With optB88-vdW//r2SCAN+rVV10, we obtain for HfCl4 adsorbed on a full inhibitor layer of imidazole (bound by imidazole + OH* → C3H3N2* + H2O; 3.3 per nm²) on a-HfO₂ slab with 6.7 surface OH per nm² (surface cell area 1.19 nm²) (remark: not checked against measurements; one patch of a glass that a learned potential made) a non-dissociative adsorption energy (negative if bound) of -2.21 eV.